| crystal | space group | case | theory | density of states within about 0.4 eV of the Fermi level [states/eV per atom] |
|---|---|---|---|---|
| B20 NiSi | #198 | C atom occupying a Si lattice site, 1 in 16 | HSE06 hybrid DFT | 0.198 |